According to DFT (PBEsol), NiAgCu2 (P2) (+4.5% biaxial strain in the (001) plane) has a volume of 13.1 Å³ per atom.
According to DFT (PBE), Si8C7Ge (Pm) (under biaxial strain of -1% in the (001) plane) has a longest distance from Ge to its first shell of neighbours of 2.254 Å and a strain normal to the (001) plane of 0.305 %.
According to DFT (PBE), MnS (P6_3/mmc) (applied [1-100]–[0001] shear of +3.38%) has a net moment of 0.00 μB per atom.
At the DFT (r2SCAN) level, WCr3O8 (Pm) (under biaxial strain of -1.5% in the (001) plane) shows a net moment of 0.63 μB per atom.
At the rigid-ion Morse (force field) level, Mg2ZnO3 (P-3m1) (under biaxial strain of +2% in the (0001) plane) shows an energy relative to the unstrained cell of 8.006 meV/atom and a mean in-plane stress, positive in tension of 6.625 GPa.
At the DFT (PBE) level, Ta2WN3 (P-6) (ε = -2.25% along [0001], all other strain components zero) shows a mean distance to the nearest neighbour of 2.074 Å, a shortest distance from N to its first shell of neighbours of 2.038 Å and a longest distance from N to its first shell of neighbours of 2.152 Å.
According to MS2, perovskite CsCdF3 has a calculated band gap of 3.63 eV.
At the DFT (r2SCAN) level, CdMn3Te4 (P-3m1) (under an applied pressure of 6 GPa) shows a net moment of 0.62 μB per atom.